Calculated properties

When a neutral Se vacancy (site 2 of 2) in WMo3S4Se2Te2 [P3m1] (36-atom cell, from the pure elements) is calculated with r2SCAN+D3(BJ), the E_form is 3.10 eV. When a two-dimensional crystal of Mn2CoO6 [P-31m, no. 162] (2 layers thick) is calculated with HSE06+D3(BJ), the net magnetic moment μ is 0.78 μB per atom. When the neutral lanthanum vacancy (site 1 of 2) in La3Cu4Zn7 [C2/m, no. 12] (28-atom supercell, elemental reference states) is calculated with PBEsol (remark: doubtful: it relaxed to a cell whose proportions differ from the given one's by over 8%), the E_form is 2.89 eV. When Ag2Hg6BiSbO12 [R-3] is calculated with r2SCAN+D3(BJ) (remark: doubtful: it includes the strain energy of another functional's geometry), the energy of mixing ΔE_mix (reference states: AgHg3SbO6 and AgHg3BiO6, both in space group R-3c) is 1.356 meV/atom. We ran PBEsol on titanium incorporated on the aluminum sublattice in L21 Co2FeAl (site fraction 1/8) and found that its energy of substitution is 0.45 eV. When LaPt4Al3 [R-3m, no. 166] is calculated with PBEsol, the density of states within about 0.4 eV of the Fermi energy is 0.310 states/eV per atom. When a neutral hafnium-on-palladium antisite defect (next to 1 Ag, 5 Hf and 4 Pd) in Hf2Pd3Ag [P4mm, no. 99] (24-atom supercell, elemental reference states) is calculated with HSE06 (remark: doubtful: it includes the strain energy of another functional's geometry), the E_form is 3.17 eV. We ran PET-OMAD-S (machine-learned potential) on a neutral Al vacancy (next to 8 Ag and 4 Al) in Ag4CuAl3 [P2/m] (32-atom cell, from the pure elements) and found that its E_form is 0.59 eV. We ran LDA on the (110) surface of AlY [Pm-3m] (12.6 Å film) and found that its density of states within about 0.2 eV of the Fermi energy is 0.531 states/eV per atom. We ran LDA on a two-dimensional crystal of NbCo2Te3 [P2_1/m, no. 11] (thickness 1 layer) and found that its net magnetic moment μ is 0.33 μB per atom. When the neutral aluminum vacancy in BaAl2Si2 [I4/mmm, no. 139] (25-atom supercell, elemental reference states) is calculated with LDA (remark: doubtful: it includes the strain energy of another functional's geometry), the E_form is 1.40 eV. We ran r²SCAN on a (010) film of FePd5 (about 11 Å thick, with Pt for the outermost Pd) and found that its net magnetic moment μ is 0.88 μB per atom.